At the r²SCAN+rVV10 level, SiH3(NEt2) adsorbed on Si(111), with one H on each top Si atom (molecularly adsorbed at 0.87 per nm²) shows a shortest nonbonded Si···H distance between adsorbate Si and surface H of 2.97 angstrom.